First-principles data

[PET-MAD-S 1.6 (machine-learned potential)] Ca2Al3 [Fdd2], (100) surface, 7.6 Å film: surface energy = 0.87 J/m²
[r2SCAN+rVV10] V2Ni3(110) [Cmcm], 8.3 Å thick (remark: doubtful: it includes the strain energy of another functional's geometry): surface energy = 2.96 J/m²